First-principles data

1. InTe [P6<sub>3</sub>/mmc, No. 194], on the lattice of InSe: PBE+D3(BJ) (remark: without LO-TO splitting) ω<sub>max</sub>(Γ) 238 cm⁻¹